Computed values

When a sheet of TlOCl (space group Pmmn) (3 layers) is calculated with HSEsol, the calculated band gap is 2.01 eV.

We ran TM on a neutral vacancy on the In sublattice (site 2 of 5) in As4Ga2In5P3 (space group No. 8) (supercell size: 42 atoms, reference: pure elements) (remark: doubtful: it includes the strain energy of another functional's geometry) and found that its energy of formation is 3.07 eV.

When Ti replacing Nb in GeNbO6Sc (space group No. 102) (1-in-4 replacement) is calculated with r²SCAN, the unit-cell parameter a is 4.643 angstrom, the c lattice constant is 9.112 angstrom, the mean dopant–neighbour distance over the 6 closest atoms is 1.975 angstrom and the relative variation of the volume per atom is -0.674 %.

We ran PBEsol on a neutral vacancy on the Te sublattice (site 2 of 2) in AsGe2La6Te3 (space group No. 2) (supercell size: 36 atoms, reference: pure elements) and found that its energy of formation is 4.01 eV.

We ran LDA on the CuFe2Zr3 (1 1 0) surface (space group No. 123) (t_film = 6.6 Å) and found that its E_vac − E_F is 4.27 eV.

We ran HISS on Ir2Ni3Pt2 (space group No. 12) and found that its magnetic moment per atom is 0.66 Bohr magnetons per atom.

We ran r²SCAN on the (10-10) surface of Nb2CuAl3 (space group P63/mmc) (13.3 Å film) and found that its E_vac − E_F is 4.19 eV.

When K2Na3LiNi2O4 (space group C222) is calculated with r²SCAN, the mean atomic volume is 15.2 A^3/atom.